C2ZnN2 (I-42d) was studied in HSE06+D3, where its theoretical density equals 1.858 g/cm³, its mean nearest-neighbour distance equals 1.320 Å, its cell parameter a equals 8.983 Å, its length of lattice vector c equals 10.40 Å and its mean distance between the zinc site and the 2 closest atoms equals 1.980 Å. In the lab, C2ZnN2 (phase not stated) shows a density of 1852 kg/m³ (298 K).
tetragonal SrPd2Si2 (P4/nmm) was studied in HSEsol, where its density of states N(E) averaged over approximately EF ± 0.2 eV equals 0.359 states/eV per atom.